{"formula": "zinc blende Si0.5Ge0.5", "sg": "F-43m", "case": "P–Ga complex (P_Si–Ga_Si), modeled as an ordered alloy", "xc": "HSE", "remark": "Ga_Si–P_Si(0) can rearrange into a lower defect; shallow levels aren't counted", "equilibrium charge state over the whole gap [e]": 0}
{"formula": "bixbyite In2O3", "sg": "Ia-3", "case": "Ge on In's site next to Ge on In's site", "xc": "HSE", "remark": "shallow levels aren't counted", "equilibrium charge state over the whole gap [e]": 2}
{"formula": "diamond-cubic germanium", "sg": "Fd-3m", "case": "Sn–Al complex (Sn_Ge–Al_Ge)", "xc": "HSE", "remark": "shallow levels aren't counted", "equilibrium charge state over the whole gap [e]": -1}
{"formula": "zinc blende gallium antimonide", "sg": "F-43m", "case": "H–Ga complex (H_i–Ga_Sb)", "xc": "HSE", "remark": "shallow levels aren't counted", "equilibrium charge state over the whole gap [e]": -1}
{"formula": "zinc-blende GaAs", "sg": "F-43m", "case": "B on Ga's site next to Sn on Ga's site", "xc": "HSE", "remark": "shallow levels aren't counted", "equilibrium charge state over the whole gap [e]": 1}
{"formula": "diamond cubic Si", "sg": "Fd-3m", "case": "B on Si's site next to Sn on Si's site", "xc": "HSE", "remark": "shallow levels aren't counted", "equilibrium charge state over the whole gap [e]": -1}
{"formula": "α-SnO", "sg": "P4/nmm", "case": "Sn vacancy", "xc": "HSE", "remark": "shallow levels aren't counted", "equilibrium charge state over the whole gap [e]": -2}
{"formula": "2H-tungsten disulphide", "case": "H–Ta complex (H_i–Ta_W)", "xc": "HSE", "remark": "shallow levels aren't counted", "equilibrium charge state over the whole gap [e]": 0}
{"formula": "wurtzite gallium(III) nitride", "case": "Be–Al complex (Be_i–Al_Ga)", "xc": "HSE", "remark": "shallow levels aren't counted", "equilibrium charge state over the whole gap [e]": 2}
{"formula": "ZnTe (zinc telluride)", "sg": "F-43m", "case": "substitutional P on the Te site", "xc": "HSE", "remark": "shallow levels aren't counted", "equilibrium charge state over the whole gap [e]": -1}
{"formula": "CuAu-I ordered InGaAs2", "sg": "P-4m2", "case": "C on As's site next to Si on In's site, an ordered alloy", "xc": "HSE", "remark": "C_As–Si_In(0) can rearrange into a lower defect; shallow levels aren't counted", "equilibrium charge state over the whole gap [e]": 0}
{"formula": "β-silicon carbide", "case": "substitutional S on the C site", "xc": "HSE", "remark": "shallow levels aren't counted", "equilibrium charge state over the whole gap [e]": 2}
{"formula": "zincite (zinc(II) oxide)", "case": "S–Al complex (S_O–Al_Zn)", "xc": "HSE", "remark": "shallow levels aren't counted", "equilibrium charge state over the whole gap [e]": 1}
{"formula": "2H-molybdenum disulphide", "case": "N–C complex (N_S–C_S)", "xc": "HSE", "remark": "shallow levels aren't counted", "equilibrium charge state over the whole gap [e]": -1}
{"formula": "InGaZnO4 (IGZO)", "sg": "P2/m", "case": "H–Hf complex (H_i–Hf_In), modeled as an ordered alloy", "xc": "HSE", "remark": "shallow levels aren't counted", "equilibrium charge state over the whole gap [e]": 2}
{"formula": "monoclinic gallium(III) oxide", "case": "Zr–Si complex (Zr_Ga–Si_Ga)", "xc": "HSE", "remark": "shallow levels aren't counted", "equilibrium charge state over the whole gap [e]": 2}